Computed values

## Ge2SiO6 in P21/c
DFT (r2SCAN) results
formation energy per atom: -2.15 eV atom⁻¹

## SrSn3F12 in P21
DFT (r2SCAN) results
formation energy per atom: -2.96 eV atom⁻¹

## Cs4Rb6K4Si4Te3F24 in R-3m
DFT (r2SCAN) results
formation energy per atom: -2.97 eV atom⁻¹

## Na4Ag4GaAl7O16 in P1
hybrid DFT (HSE06) results
formation energy per atom: -2.23 eV atom⁻¹

## RbTlMgSnO4 in R3c
hybrid DFT (HSE06) results
formation energy per atom: -1.64 eV atom⁻¹

## orthorhombic GeS in Pnma
HSE06+D3 results
formation energy per atom: -0.32 eV atom⁻¹
experiment: formation enthalpy -69 kJ/mol (orthorhombic)

## BiTcO5 in P212121
DFT (r2SCAN) results
formation energy per atom: -1.44 eV atom⁻¹

## Li4GaAl3O8 in P1
DFT (r2SCAN) results
formation energy per atom: -2.77 eV atom⁻¹

## Sm6Ge3Se14 in P3
r²SCAN+rVV10 results
formation energy per atom: -1.55 eV atom⁻¹

## NZP-type NaZr2(AsO4)3
DFT (r2SCAN) results
formation energy per atom: -2.27 eV atom⁻¹

## CuTaS2 in P3m1, no spin
DFT (r2SCAN) results
formation energy per atom: -0.66 eV atom⁻¹

## Bi2Sc6N3S2 in P-3m1
DFT (r2SCAN) results
formation energy per atom: -1.72 eV atom⁻¹

## Ta14Te7Se19 in R3
DFT (r2SCAN) results
formation energy per atom: -0.77 eV atom⁻¹

## Tm3Pt3Ga8 in Immm
DFT (r2SCAN) results
formation energy per atom: -0.83 eV atom⁻¹

## Sc2Ge3Br12 in P-31m
r²SCAN+rVV10 results
formation energy per atom: -1.21 eV atom⁻¹

## Cs2GaNbSe5 in C2
r²SCAN+rVV10 results
formation energy per atom: -1.16 eV atom⁻¹

## Yb2Zr4Nb4C9 in R-3m
DFT (r2SCAN) results
formation energy per atom: -0.75 eV atom⁻¹

## CdPt4S5 in I-4m2
r²SCAN+rVV10 results
formation energy per atom: -0.49 eV atom⁻¹

## NbMo2O8F in Cc
HSE06+D3 results
formation energy per atom: -2.12 eV atom⁻¹

## Ba2Ta7O9S in P4mm
DFT (r2SCAN) results
formation energy per atom: -2.46 eV atom⁻¹

## MgSc2AlO5F in R3m
HSE06+D3 results
formation energy per atom: -3.47 eV atom⁻¹

## Ca2LaMg2Ge2O8(AsO4) in Ibca
DFT (r2SCAN) results
formation energy per atom: -2.67 eV atom⁻¹

## KGaO2 in Pbca
DFT (r2SCAN) results
formation energy per atom: -2.05 eV atom⁻¹

## TaVNiPt5 in P4/mmm
DFT (r2SCAN) results
formation energy per atom: -0.59 eV atom⁻¹